First-principles data

compound & symmetry & system & method & result \\
\hline
Hf12Ga3SiC8 & C2/m, No. 12 & middle impurity pair & PBEsol & D(E) averaged from about 0.4 eV below to about 0.4 eV above EF 0.244 states/eV per atom; pair binding energy (negative = bound) -0.197 eV \\
MgLi2SiSeS3 & Cm & - & PBEsol & atomic volume 21 Å³/atom \\
Zr5InPb3 & P6_3/mcm, No. 193 & Cd at the In position, 1 of 4 replaced & PBEsol & substitution energy 0.4 eV \\
In3Ga3SSe5 & Cm, No. 8 & two-dimensional structure, layer count 1 & mBEEF & electron affinity (EA) 4.2 eV \\